| Crystal | System | Functional | Remark | Result |
|---|---|---|---|---|
| gaseous SbHMe⁺ | singlet, cation of: hydrido(methyl)antimony | ωB97X-D3(BJ) | - | zero-point vibrational energy (ZPVE) 1.138 eV; lowest harmonic frequency 132 cm^-1; highest harmonic vibrational frequency 3203 cm^-1 |
| gaseous WF6(NMe3) | name: hexafluoro(trimethylamine)tungsten | ωB97X-D3(BJ) | - | zero-point vibrational energy (ZPVE) 3.852 eV |
| gaseous Mo(CO)5⁺ | doublet, cation of: pentacarbonylmolybdenum | ωB97X-D3(BJ) | - | zero-point vibrational energy (ZPVE) 1.100 eV |
| gaseous FeBr2⁺ | sextet, cation of: iron dibromide | ωB97X-D3(BJ) | - | zero-point vibrational energy (ZPVE) 0.051 eV |
| gaseous Mo(MeCp)2 | name: bis(methylcyclopentadienyl)molybdenum | ωB97X-D3(BJ) | - | zero-point vibrational energy (ZPVE) 6.108 eV |
| gaseous RhCl4⁺ | singlet, cation of: rhodium tetrachloride | ωB97X-D3(BJ) | - | zero-point vibrational energy (ZPVE) 0.144 eV; lowest harmonic frequency 80 cm^-1; highest harmonic vibrational frequency 473 cm^-1 |
| gaseous Si(OMe)3(OEt)⁺ | doublet, cation of: ethoxytrimethoxysilane | ωB97X-D3(BJ) | - | zero-point vibrational energy (ZPVE) 5.424 eV |
| gaseous Sb(CF3) | name: (trifluoromethyl)antimony | ωB97X-D3(BJ) | - | zero-point vibrational energy (ZPVE) 0.360 eV; lowest harmonic frequency 198 cm^-1; highest harmonic vibrational frequency 1154 cm^-1 |
| gaseous TiF(NH2)⁺ | doublet, cation of: amidofluorotitanium | ωB97X-D3(BJ) | - | zero-point vibrational energy (ZPVE) 0.736 eV; lowest harmonic frequency 158 cm^-1; highest harmonic vibrational frequency 3583 cm^-1 |
| gaseous GeH2(OH2)⁻ | doublet, in loosely held pieces, anion of: aquadihydridogermanium | ωB97X-D3(BJ) | - | zero-point vibrational energy (ZPVE) 0.942 eV; lowest harmonic frequency 91 cm^-1; highest harmonic vibrational frequency 3801 cm^-1 |
| gaseous CuCp(py)⁺ | doublet, cation of: (cyclopentadienyl)(pyridine)copper | ωB97X-D3(BJ) | - | zero-point vibrational energy (ZPVE) 4.741 eV |
| gaseous Ga(OEt)3 | name: triethoxogallium | ωB97X-D3(BJ) | - | zero-point vibrational energy (ZPVE) 5.784 eV |
| gaseous TiOI⁻ | triplet, anion of: iodooxotitanium | ωB97X-D3(BJ) | - | zero-point vibrational energy (ZPVE) 0.082 eV |
| gaseous HfCp2F2⁺ | doublet, cation of: bis(cyclopentadienyl)difluorohafnium | ωB97X-D3(BJ) | - | zero-point vibrational energy (ZPVE) 4.706 eV |
| gaseous triazole | name: 1,2,4-triazole | ωB97X-D3(BJ) | - | zero-point vibrational energy (ZPVE) 1.651 eV; lowest harmonic frequency 575 cm^-1; highest harmonic vibrational frequency 3693 cm^-1 |
| gaseous WOCl4(SMe2) | name: tetrachloro(dimethyl sulfide)oxotungsten | ωB97X-D3(BJ) | - | zero-point vibrational energy (ZPVE) 2.387 eV |
| gaseous Ti(NH2)2(NMe2) | name: diamido(dimethylamido)titanium | ωB97X-D3(BJ) | - | zero-point vibrational energy (ZPVE) 3.542 eV |
| gaseous IrHCl3 | name: trichlorohydridoiridium | ωB97X-D3(BJ) | - | zero-point vibrational energy (ZPVE) 0.321 eV; lowest harmonic frequency 49 cm^-1; highest harmonic vibrational frequency 2537 cm^-1 |
| gaseous RhCl2(OH) | name: dichloro(hydroxo)rhodium | ωB97X-D3(BJ) | a ground state's spin is unsure | zero-point vibrational energy (ZPVE) 0.445 eV; lowest harmonic frequency 99 cm^-1; highest harmonic vibrational frequency 3803 cm^-1 |
| gaseous Mn(MeCp)(CO)3⁺ | doublet, cation of: tricarbonyl(methylcyclopentadienyl)manganese | ωB97X-D3(BJ) | - | zero-point vibrational energy (ZPVE) 3.797 eV |
| gaseous MoHF⁺ | quartet, cation of: fluorohydridomolybdenum | ωB97X-D3(BJ) | - | zero-point vibrational energy (ZPVE) 0.210 eV |
| gaseous FeMe | name: methyliron | ωB97X-D3(BJ) | - | zero-point vibrational energy (ZPVE) 0.933 eV; lowest harmonic frequency 532 cm^-1; highest harmonic vibrational frequency 3142 cm^-1 |
| gaseous Bi(SiH3) | name: (silyl)bismuth | ωB97X-D3(BJ) | - | zero-point vibrational energy (ZPVE) 0.664 eV; lowest harmonic frequency 309 cm^-1; highest harmonic vibrational frequency 2233 cm^-1 |
| gaseous CaI2⁻ | doublet, anion of: calcium diiodide | ωB97X-D3(BJ) | - | zero-point vibrational energy (ZPVE) 0.029 eV |
| gaseous TaEtCl4⁺ | doublet, cation of: tetrachloro(ethyl)tantalum | ωB97X-D3(BJ) | - | zero-point vibrational energy (ZPVE) 1.881 eV |
| gaseous GeCl3(NEt2) | name: trichloro(diethylamino)germane | ωB97X-D3(BJ) | - | zero-point vibrational energy (ZPVE) 3.951 eV |
| gaseous CHF2I⁻ | doublet, in loosely held pieces, anion of: difluoroiodomethane | ωB97X-D3(BJ) | - | zero-point vibrational energy (ZPVE) 0.532 eV; lowest harmonic frequency 56 cm^-1; highest harmonic vibrational frequency 3037 cm^-1 |
| gaseous As(vinyl)2 | name: divinylarsenic | ωB97X-D3(BJ) | - | zero-point vibrational energy (ZPVE) 2.301 eV |
| gaseous ZrCl3(NC4H8) | name: trichloro(pyrrolidino)zirconium | ωB97X-D3(BJ) | - | zero-point vibrational energy (ZPVE) 3.366 eV |
| gaseous Ru(CO)(N2)⁺ | quartet, cation of: carbonyl(dinitrogen)ruthenium | ωB97X-D3(BJ) | - | zero-point vibrational energy (ZPVE) 0.431 eV; lowest harmonic frequency 78 cm^-1; highest harmonic vibrational frequency 2494 cm^-1 |
| gaseous AuCl(PF3)⁺ | doublet, cation of: chloro(trifluorophosphine)gold | ωB97X-D3(BJ) | - | zero-point vibrational energy (ZPVE) 0.320 eV; lowest harmonic frequency 20 cm^-1; highest harmonic vibrational frequency 1031 cm^-1 |
| gaseous MgCp(NCO)⁺ | doublet, cation of: (cyclopentadienyl)(isocyanato)magnesium | ωB97X-D3(BJ) | - | zero-point vibrational energy (ZPVE) 2.580 eV |